Computed values

AlNi4PPd (No. 123) by r2SCAN meta-GGA => abs(C_Q) for Al 0.555 MHz, position of the highest-frequency peak in the aluminum NQR spectrum 0.166 MHz, electric field gradient V_zz at P 1.33 ×10²¹ V/m², (V_xx − V_yy)/V_zz at the P site 0.00
La4BiSbS2 (P2/m) by r²SCAN+rVV10 => abs(C_Q) for Sb 21.7 MHz, position of the highest-frequency peak in the antimony NQR spectrum 6.49 MHz
CuGaPd (No. 12) by r2SCAN meta-GGA => abs(C_Q) for Cu 9.21 MHz, position of the highest-frequency peak in the copper NQR spectrum 4.61 MHz, electric field gradient V_zz at Ga 5.78 ×10²¹ V/m², (V_xx − V_yy)/V_zz at the Ga site 0.49, abs(C_Q) for Ga 23.9 MHz, position of the highest-frequency peak in the gallium NQR spectrum 12.4 MHz
2H-vanadium disulfide by r²SCAN+rVV10 => abs(C_Q) for S 8.78 MHz, position of the highest-frequency peak in the sulfur NQR spectrum 4.39 MHz